DFT results

Q: What does r2SCAN ΔSCF on r2SCAN+rVV10 geometries give for a surface Ti atom (bonded to 6 Si, and to O of the adsorbate; 0.2 Å below the adsorbate-free surface's top heavy atom) beside reacted O2 (split into 2 × O (on Si and Ti)) on clean C54-TiSi2(001) (coverage = 0.64/nm2) (remark: its lab check passed, but had no case like this; the thin slab distorts; the surface is metastable, as it has a lower form; other products may be lower)?
A: The E_B(Ti 2p3/2) − E_B(substrate Ti 2p3/2) is 0.19 eV, the ΔBE_initial(Ti 2p3/2) vs. substrate peak is 0.42 eV and the Ti 2p3/2 XPS shift due to final-state effects, measured from the substrate's own peak is -0.23 eV.

Task: estimate the r2SCAN ΔSCF on r2SCAN+rVV10 geometries result for a surface Ti atom (bonded to 5 N, and to Cl of the adsorbate; 0.1 Å below the adsorbate-free surface's top heavy atom; one of 4 alike) beside intact adsorbed SiCl4 on clean (100)-oriented TiN surface (coverage = 0.86/nm2) (remark: its lab check passed, but had no case like this; at best metastable, as a reacted form is lower).
Answer: E_B(Ti 2p3/2) − E_B(substrate Ti 2p3/2) 0.03 eV, ΔBE_initial(Ti 2p3/2) vs. substrate peak 0.11 eV and Ti 2p3/2 XPS shift due to final-state effects, measured from the substrate's own peak -0.08 eV